Calculations on the reaction BCl2(AsH3)(g) + e⁻ → BCl2⁺(g) + AsH3(g) + 2e⁻ with r2SCAN-D4//ωB97X-D3(BJ) (remark: not checked against measurements) yield a thermochemical onset at 0 K of 7.94 eV.